First-principles data

Calculations on an O atom (bonded to 1 In and 2 Ga; 3.73 Å from the defect) at interstitial H (charge -1; as H on metal; nearest metals Zn at 1.6 Å, Zn at 1.7 Å, Zn at 2.9 Å, Zn at 3.1 Å and In at 3.3 Å) in low-density non-crystalline InGaZnO₄ (mass density 5.53 g/cm³) with HSE06 on r2SCAN geometries (remark: such values missed their lab check; a learned potential made the glass; usually not the lowest form at this charge) yield a ¹⁷O NMR quadrupolar coupling parameter C_Q of 5.50 MHz.